Si(100)-(2×1), with one Cl on each dimer atom, O atom (in C3H6O2; bonded to C, and to Si of the surface) of reacted EtCOOH (inserted into a surface Si-Si bond), coverage 0.85 per nm² / r2SCAN on r2SCAN+rVV10 geometries (remark: other products may be lower) / atoms-in-molecules (AIM) charge on O in the ground state -1.39 e / O Bader charge (core-hole state, incl. hole charge) -0.82 e / adsorbate's uptake of Bader electrons in response to core ionisation (overstates the charge transfer) 0.32
monoclinic hafnia (P2_1/c), vacancy-fluorine pair (V_{O}–F_{O}), defect charge -1, O sites with CN = 4 (host O–Hf 2.14–2.25 Å) and CN = 3 (host O–Hf 2.04–2.14 Å) / r2SCAN / mean net Bader charge of 2 oxygen atoms located 3.9 Å from the center of the defect (algebraically higher of 2 site types there) -1.30 e / O Bader charge (one atom, 4.3 Å from the defect center) -1.30 e / O Bader charge (one atom, 4.5 Å from the defect center) -1.36 e / Hf Bader charge (one atom, 4.8 Å from the defect center) 2.62 e